First-principles data

r2SCAN with HSE06 band edges gives Mo incorporated on the Ga sublattice in AlGa3P4 [P-43m, No. 215] (an ordered alloy) (remark: less sure for a partly filled d or f shell) a (+1/0) donor level above the valence band of 1.09 eV, a (+1/0) donor level below the conduction band of 1.20 eV, a (0/-1) acceptor level above the valence band of 1.69 eV and a (0/-1) acceptor level below the conduction band of 0.60 eV.

PBE0-D3(BJ)/SMD//B3LYP-D4 with no outer waters gives the complexation equilibrium [Pb(C2O4)(H2O)2](aq) + C2O4²⁻(aq) ⇌ [Pb(C2O4)2]²⁻(aq) + 2 H2O (ligand, in any protonation state: oxalate) (remark: the same calculation in ωB97M-V/SMD missed its lab check; the method's mean absolute error on like measurements is 10.0 log units) a log K for binding at 25 °C of 8.0.

optB86b-vdW predicts that a PtSSe/PtS2 van der Waals bilayer sliding from AbC AcB to AbC BaC stacking, upper PtSSe layer with Se facing PtS2, S facing vacuum and Pt in between (sites lettered from the bottom, anions in capitals, strained to a common lattice) (remark: not checked against measurements; sensitive to the choice of valence shells) has an interlayer binding energy per area in AbC AcB stacking of 24.03 meV Å⁻², a sliding energy barrier from AbC AcB stacking of 31.84 meV per unit cell, a sliding barrier normalized by interface area, out of AbC AcB stacking of 2.865 meV Å⁻², a sliding energy barrier from AbC BaC stacking of 18.11 meV per unit cell and a peak sliding shear stress from the AbC AcB stacking configuration of 659 MPa.

RPBE gives NbC [Fm-3m] (in tension along [110], other stresses relaxed) (remark: past the first instability in r2SCAN) a Cauchy stress at 25% tensile strain of 48.5 GPa, a Cauchy stress at 27.5% tensile strain of 50.5 GPa, a Cauchy stress at 30% tensile strain of 52.2 GPa, a Cauchy stress at 32.5% tensile strain of 53.4 GPa, a Cauchy stress at 35% tensile strain of 54.2 GPa and a Cauchy stress at 37.5% tensile strain of 54.6 GPa.

PBEsol on HSE06 geometries predicts that B incorporated on the Ga sublattice neighboring a Ga antisite on the As site in ZB gallium(III) arsenide (charge -1, spin 1/2, about Cs symmetry, nucleus: B with 1 Ga at 2.12 Å and 3 As at 2.15 Å, part of the defect, 2.12 Å from the atom with the most spin) has an isotropic ¹¹B hyperfine coupling constant of -6.11 MHz, a ¹¹B anisotropic hyperfine constant b (A∥ = a + 2b) of -0.22 MHz, a CQ(¹¹B) of -1.16 MHz and a site spin magnetisation (Voronoi-cell integration) of 0.002 electrons.

PBEsol predicts that randomly distributed Nb_Al substitutional defects in ruthenium monoaluminide (RuAl) [Pm-3m, No. 221] (11.8 per 100 lattice sites, or 24% of the Al sites) has a volumetric mass density of 8.64 g/cm³ and a volume dilatation referred to a perfect lattice of as many sites (uncertain by no less than 0.5 percentage points) of 4.7 %.

r²SCAN gives interfacial diffusion of Si along the N-terminated Cu(111)–TiN(111) coincidence boundary (matched at 4:3 surface cells, rotated by 30°, TiN strained by -2.4% and -2.4%) (remark: this method missed its lab check; an idealized interface) an Arrhenius activation energy for diffusion along [-101], including any point-defect formation term of 1.07 eV, an Arrhenius activation energy for diffusion along [1-21], including any point-defect formation term of 1.07 eV, an activation energy difference relative to bulk diffusion, along the easiest direction of -0.75 eV and a difference between grain-boundary and bulk activation energies plus segregation energy (lowest-barrier direction) of -1.00 eV.

r2SCAN+rVV10 predicts that a single Sn adatom on monolayer h-BN (remark: this method missed its lab check on barriers) has an adatom migration barrier for hopping in the most favorable direction of 0.205 eV.

r2SCAN with a full core hole predicts that an O atom (neighbours Zn at 1.95 Å (which has 4 O), Zn at 1.99 Å (5 O), Zn at 2.06 Å (5 O), In at 2.16 Å (6 O)) in amorphous In-Ga-Zn oxide (In:Ga:Zn = 1:1:2) (defect-free, quenched sample 6, 1 eV broadening, energy scale calibrated to ZnO's measured peak) (remark: such values missed their lab check; a learned potential made the glass) has a photon energy at which the O K-edge absorption cross section first reaches 0.25 Mb of 531.88 eV, an intensity-weighted mean energy of the O K-edge absorption (528–548 eV) of 538.89 eV, an E_peak (O K-edge XAS, peak 1 of 4) of 533.7 eV, an E_peak (O K-edge XAS, 2nd of 4 peaks) of 538.2 eV, a position of the 3rd of 4 oxygen K-edge X-ray absorption peaks of 541.3 eV and a location of the 4th of 4 maxima in the O K-edge absorption cross-section of 543.1 eV.

PBEsol ΔSCF on HSE06 geometries predicts that an N atom (bonded to 1 H at 1.00 Å and 3 Ga at 1.95 Å; bonded to the added H; 6.4 Å into the GaN from the interface at the N face (000-1) of GaN) at interstitial H (charge +1; 5.4 Å into the GaN from the interface at the N face (000-1) of GaN) in a stack of Al0.25Ga0.75N coherently grown on (0001)-oriented GaN (remark: atoms' shifts narrowly missed their lab check; one small model of the interface; the alloy is an ordered stand-in) has a N 1s core-level shift relative to the same atom in the defect-free structure of 1.09 eV and a core-hole screening contribution to the N 1s shift with respect to the same atom in the absence of the defect of 0.38 eV.

LAK on r2SCAN geometries predicts that an O atom (bonded to 4 In at 2.09 to 2.28 Å) in amorphous In-Ga-Zn oxide (In:Ga:Zn = 3:1:1) (defect-free, quenched sample 5) (remark: such values missed their lab check; a learned potential made the glass) has a ¹⁷O quadrupolar coupling constant C_Q of -1.20 MHz.

r2SCAN ΔSCF gives a Ga atom (neighbours O at 1.83, 1.84 and 1.95 Å; H at 1.52 Å; nearest metal In at 3.11 Å; 1.52 Å from the defect) at an O vacancy holding two H (charge 0; as two H on metals; the missing O was bonded to 2 In and 2 Ga; nearest metals Ga at 2.2 Å, In at 2.3 Å, In at 2.4 Å, Ga at 2.5 Å and In at 3.4 Å) in a-In–Ga–Zn–O with cation ratio In:Ga:Zn = 2:3:1 (remark: not checked against measurements; a learned potential made the glass) a Ga 2p core-level binding energy shift relative to the Ga average in the defect-free film of -0.07 eV.

HSE06-D3(BJ)//r2SCAN+rVV10 with a CCSD(T) cluster correction gives the etch step (*Ge)2(*GeH)Ge• + CH3Cl(g) → (*Ge)2(*GeH)GeCl + CH3(g) (the dangling bond taking Cl from CH3Cl) on hydrogen-passivated Ge(100)-2×1 surface with one hydrogen atom on each dimer atom (1.28 nm² cell) (remark: not checked against measurements) an adsorption energy E_ads before reaction (negative = exothermic) of -0.27 eV, an energy of reaction for infinitely separated reactants and products of -0.08 eV, an energy of the adsorbed products relative to the separated reactants of -0.13 eV and a desorption energy E_des of the volatile product of 0.05 eV.

ωB97M-V//ωB97X-D3(BJ) predicts that the gas-phase reaction Ru(C2H5)Cp(CO)2 + Si(OH)3(Si(OH)3) → Ru(Si(OH)3)Cp(CO)2 + Si(OH)3(CH2CH3) (second reactant: a molecular model of an oxygen vacancy, which is an Si-Si bond; surface modeled: silica) (remark: not checked against measurements) has a ΔrH(298 K) of -160.5 kJ/mol, a ΔGr at 1 bar and 100 °C of -163.4 kJ/mol, a ΔGr at 1 bar and 200 °C of -163.8 kJ/mol, a ΔGr at 1 bar and 300 °C of -164.1 kJ/mol and a ΔGr at 1 bar and 400 °C of -164.3 kJ/mol.

r2SCAN ΔSCF gives Ca incorporated on the Al sublattice neighboring Hf incorporated on the Al sublattice in α-aluminium oxide [R-3c, No. 167] (charge 0, atom: Ca with 6 O at 2.06 to 2.36 Å, part of the defect) (remark: such values missed their lab check, which had only other elements) a Ca 2p BE shift referenced to the calcium-on-aluminum defect with charge -1 of 0.61 eV, an initial-state Ca 2p binding-energy shift with respect to the Ca_Al defect with charge -1 of 0.67 eV and a core-hole screening contribution to the Ca 2p binding-energy shift with respect to substitutional Ca_Al with charge -1 of -0.06 eV.

binary-encounter-Bethe (BEB) theory on G0W0 levels//ωB97X-D3(BJ) gives gaseous Te(tBu)Cl (name: (tert-butyl)chlorotellurium) (remark: not checked against measurements) an energy of the electron-impact ionisation cross-section maximum of 65 eV.

r2SCAN molecular dynamics gives the recoil ejection of SiBr3 from the surface of Br-modified Si(100) (13.5 Br atoms/nm² added to the clean p(2×2) buckled-dimer surface) (kick along the outward normal to the group SiBr3 as a whole, which has 1 Si-Si bond to the surface and whose Si lies 2.04 Å below the highest atom, 1.18 nm² cell at 0 K, one trajectory after a recoil of 2.562 eV, the departing fragment being the kicked atoms with any ligands that hung on them, less any that have broken away) a vertical rise of the escaping fragment at 739.12 fs of 3.51 angstrom.

optB86b-vdW on r2SCAN geometries gives a Sb substitutional in iridium (Ir) [Fm-3m, No. 225] (remark: not checked against measurements) a solution energy of Sb relative to bulk Sb of 1.22 eV.

HSE06 + transition-state theory with a kT/h prefactor gives a Ge dangling bond (backed by three Ge) near the interface of HfO2 on Ge(001) (0.7 Å into the Ge from interface 2, the lower (001) face of Ge against HfO2, total charge 0, reaction: Ge-H → bare Ge + H in a nearby bond) (remark: one path at one site in one model; not checked against measurements) a log10(kf/s⁻¹) with zero-point energy correction at 125 °C of -9.8, a log10(kf/s⁻¹) with zero-point energy correction at 400 °C of -0.3, a log10(k_reverse [s⁻¹]) at 125 °C, incl. ZPE of 7.1 and a log10(k_reverse [s⁻¹]) at 400 °C, incl. ZPE of 9.7.

r2SCAN on r2SCAN+rVV10 geometries predicts that a Cl atom (bonded to B; accepting an H bond from O; one of 3 alike) of intact adsorbed BCl3 on AlN(10-10), with one OH on each top Al and one H on each top N (coverage 1.08 per nm²) (remark: the surface is metastable, as it has a lower form; a bond of the surface opens) has a ground-state partial charge on Cl from Bader analysis of -0.73 e, a Bader charge on Cl in the core-hole state, including the charge of the hole of 0.02 e, a change in adsorbate Bader electron population from the ground state to the core-hole state (overestimates electron transfer) of 0.13 and a full span of initial-state Cl 2p3/2 XPS shifts within the set of like atoms (highest − lowest) of 0.25 eV.

r2SCAN ΔSCF predicts that an O atom (of a hydroxyl; neighbours Ga at 1.92 Å (which has 5 O), Zn at 2.00 Å (4 O), In at 2.35 Å (6 O); H at 1.008 Å; 1.01 Å from the defect) at interstitial H (charge +1; as a hydroxyl; nearest metals Zn at 2.4 Å, Ga at 2.4 Å, Zn at 2.6 Å, In at 2.7 Å and Ga at 2.8 Å) in a-In–Ga–Zn–O with cation ratio In:Ga:Zn = 1:1:4 (remark: a learned potential made the glass; includes a lasting rearrangement of the glass; without the cell's charged background, about 0.2 eV higher per unit of positive charge) has an O 1s core-level binding energy shift relative to the O average in the defect-free film of 2.12 eV.

r²SCAN gives an O atom (bonded to 4 In; 2.53 Å from the defect) at an O vacancy holding one H (charge -1; as H on metal; the missing O was bonded to 4 In; nearest metals In at 1.9 Å, In at 2.1 Å, In at 2.4 Å, In at 2.9 Å and Ga at 3.5 Å) in a-In–Ga–Zn–O with cation ratio In:Ga:Zn = 3:2:1 (remark: not checked against measurements; a learned potential made the glass; it may ionize in a larger cell; metals trap two of the electrons, and in HSE06 such forms are almost never as stable as charge +1; without the cell's charged background, about 0.2 eV higher per unit of positive charge; with the core hole its sign may differ) an initial-state oxygen 1s core-electron binding energy minus its mean value in the film without defects of -0.07 eV and an initial-state O 1s core-level binding energy shift relative to the same atom in the defect-free structure of 0.35 eV.

r²SCAN gives F incorporated on the C sublattice neighboring a Si vacancy in 4H-carborundum [P6_3mc, No. 186] (4H polytype, charge -2, C1 but nearly Cs symmetry, atom: the defect's F, with 1 Si as neighbours) a highest single-atom vibrational wavenumber with all other atoms frozen of 615 1/cm, a single-atom vibrational frequency along the axis of intermediate stiffness with all other atoms frozen of 278 1/cm and an Einstein wavenumber along the softest principal axis (all other atoms fixed) of 245 1/cm.

r2SCAN+rVV10 gives the reaction Si-O + HBr → Si-Br + H-O of one molecule with one Si-O bond in borophosphosilicate glass with a 3:2:14 molar ratio of boron to phosphorus to silicon (model composition Si28B6P4O75) (at one 1.62 Å bond picked as typical, with the attacked Si bonded to 4 O, and the leaving O to 2 Si at an angle of 142° to the bond, at the transition state) (remark: the glass is a bond-switching model; the attacked bond doesn't fully break) a partial charge of the attacked silicon from Bader analysis of 3.24 e, a q_Bader(leaving O) of -1.56 e, a q_Bader(Br of the molecule) of -0.75 e and a net atomic charge of the transferred H from Bader analysis of 0.72 e.

rev-vdW-DF2//r2SCAN+rVV10 predicts that the reaction Zr* + 4 F* + 2 PEt3(g) → ZrF4(PEt3)2(g) at the added Zr atom (originally bonded to 6 F) on β-ZrF4(100) with one additional formula unit of ZrF4 (1.54 nm² cell) (remark: not checked against measurements) has an overall reaction energy per atom removed of -0.25 eV.

r2SCAN+rVV10 gives the reaction HF(g) → HF(surface, split or whole) on initially bare anatase TiO2(001), after adsorbing 3.1 HF per nm² (1.28 nm² cell) (remark: not checked against measurements; a rebuilt layer, which a real surface needn't reach; the starting surface has a lower form) a mean energy of reaction for building up this coverage from zero of -2.26 eV and a mean reaction energy between 1.6 nm⁻² and this coverage of -1.91 eV.

optB88-vdW//rev-vdW-DF2 gives the reaction AlH3(N(CH3)3)* → AlH2(N(CH3)3)* + H* on Al/Rh-terminated RhAl(110) precovered with 3.0 CH2CHCH2 per nm² (1.01 nm² cell) (remark: the same calculation in rev-vdW-DF2 missed its lab check on clean surfaces' barriers) an intrinsic activation energy of the surface step, from the adsorbed reactant of 0.24 eV, an ETS relative to the gas-phase reactant of -1.99 eV and a difference in gas-referenced transition-state energy between the covered and clean surfaces (covered − clean) of 0.95 eV.

HSE06 gives Ru incorporated on the Zr sublattice in monoclinic zirconium oxide (charge +2, spin 1, about C1 symmetry, nucleus: Zr with 7 O at 2.04 to 2.27 Å, 3.45 Å from the atom with the most spin) (remark: the ground state is unsure) a site spin magnetisation (Voronoi-cell integration) of 0.002 electrons, a s-projected spin magnetization within the atom's PAW sphere of 0.001 electrons and an atomic p spin population ρp (PAW sphere) of 0.001 electrons.

r²SCAN predicts that a Sc vacancy in cubic scandium(III) oxide [Ia-3, No. 206] (on the Sc site with 6 O neighbours at a mean 2.12 Å, net spin 1 μB at charge +2 and 0 μB at charge +1) (remark: the same atoms are lower as another defect; the spin is unsure; may be a broken-symmetry spin state; such energies were too low in their lab check) has a vertical emission energy for radiative capture of an electron by the defect in charge state +2 of 3.60 eV and a vertical hole photoionization energy of the defect in charge state +2 of 0.84 eV.

ωB97X-D3(BJ) predicts that an intermediate of the gas-phase ligand exchange AlH(CH3)2 + Al(N(CH3)2)3 → AlH(N(CH3)2)(CH3) + Al(N(CH3)2)2(CH3) (singlet, with both the old and the new bonds) has an Al–C distance (bond formed in the reaction) of 2.12 angstrom and a bond order (Mayer) of the Al–C bond formed on going from reactants to products of 0.69.

r²SCAN predicts that an O vacancy near the interface of La-doped HfO2/SiO2 on Si(001) (1.8 Å into the amorphous HfO2 from interface 2, the first interface of SiO2 with HfO2, total charge 0, reaction: among the atoms of the O vacancy + H2, a step that breaks La-H, Hf-H and Hf-H and forms La-H, Hf-H and Hf-H) (remark: one path at one site in one model; not checked against measurements) has an energy change from the isolated neutral site and gaseous H2 to the initial state of -1.51 eV and a final-state energy relative to the isolated neutral site and gas-phase H2 of -1.51 eV.

r2SCAN+rVV10 predicts that the band of the bend of OH bonded to Si (mixed with the Si-O stretch of OH bonded to Si; the lower in wavenumber of 2 such; one mode per cell) at the reacting site after the step O-H* + O-Hf(OH)3* → (O)2Hf(OH)2* + H2O (earlier: HfCl4 binds at O-H and loses Cl as HCl, then H2O replaces the grafted group's Cl with OH, releasing HCl (three times)) on a-SiO2 with 4.1 surface OH sites per nm² (1.5 nm² cell) (remark: not checked against measurements; one small patch, and a learned potential made the glass; the product may have lower forms) has an infrared intensity per cell for polarization perpendicular to the surface of 15 km/mol.